1. orthorhombic Ag2HgSiS4 (Pmn2_1), (001)-plane biaxial strain: -4.5%: PBE0 onset of strong absorption (10 per μm) 3.547 eV, reflectance at 589 nm 18.82 %, refractive index at 589 nm 2.532, extinction coefficient at 589 nm 0.000, refractive index at 193 nm 2.721, extinction coefficient at 193 nm 1.412
2. CdNb2O6 (C2/m), -1.2% biaxial strain in the (001) plane: DSH onset of strong absorption (10 per μm) 6.592 eV, reflectance at 589 nm 11.32 %, refractive index at 589 nm 2.014, extinction coefficient at 589 nm 0.000, refractive index at 193 nm 2.788, extinction coefficient at 193 nm 0.049
3. PbSrNBr (R3m): r²SCAN+rVV10 onset of strong absorption (10 per μm) 2.793 eV, reflectance at 589 nm 23.36 %, refractive index at 589 nm 2.870, extinction coefficient at 589 nm 0.052, refractive index at 193 nm 1.510, extinction coefficient at 193 nm 1.898
4. tetragonal Pb2CuInO3S (P4/nmm): vdW-DF-cx onset of strong absorption (10 per μm) 1.644 eV, reflectance at 589 nm 29.29 %, refractive index at 589 nm 3.135, extinction coefficient at 589 nm 0.798, refractive index at 193 nm 1.746, extinction coefficient at 193 nm 2.013